compound  symmetry  method  enthalpy of formation [eV per atom]
Co4Ni3Pt  Pmma  r²SCAN  -0.04
Ca6Fe2Sn7  C2/m  r²SCAN  -0.51
Ti₂CoPt intermetallic  P4/mmm, no. 123  r²SCAN  -0.63
NiRhBi₆ intermetallic  C2/m, no. 12  r2SCAN+rVV10  -0.07
Cs₂SiO₂(OH)₂  P1̄, no. 2  r²SCAN  -2.00
Cs₂ThBr₅Cl  I4mm, no. 107  r2SCAN+rVV10  -2.16
Cs₂EuI₂Cl₂  I4/mmm, no. 139  r2SCAN+rVV10  -2.23
Zr₆AgC₄ (zirconium silver carbide)  Cmcm, no. 63  r²SCAN  -0.78
MnPt₈Cu₂ intermetallic  C2/m, no. 12  r²SCAN  -0.24
Y3PdCu2Al3  P-62m  r²SCAN  -0.61
Rh₂GaAl intermetallic  Pmma, no. 51  r²SCAN  -0.95
Ti4GaSi7  I-4m2  r²SCAN  -0.55
C₂₄H₃₀N₂O₆  P1, no. 1  r2SCAN+rVV10  -0.23
Pd₁₂Ag₃Au intermetallic  P4/mmm, no. 123  r²SCAN  -0.04
Sr₆Al₂Bi intermetallic  Immm, no. 71  r²SCAN  -0.35
NaCuThS₃ (sodium copper thorium sulfide)  Cmcm, no. 63  r²SCAN  -1.60
CsAg5Cl8  P-1  r2SCAN+rVV10  -0.89
Zn8Al  I4/mmm  r²SCAN  0.03
AgH₄F₅  I4₁/a, no. 88  r²SCAN  -1.57
C₂₆H₂₇NO₄  P1, no. 1  r2SCAN+rVV10  -0.14
CsRb₂Ca₂F₇ (cesium rubidium calcium fluoride)  I4/mmm, no. 139  r²SCAN  -3.58
KNaTlCl₃ (potassium sodium thallium chloride)  P2₁/m, no. 11  r2SCAN+rVV10  -1.79
Cs₂PdBr₃Cl  Amm2, no. 38  r2SCAN+rVV10  -1.45
CaMg₂Au₂Ga₂ intermetallic  R3̄m, no. 166  r²SCAN  -0.57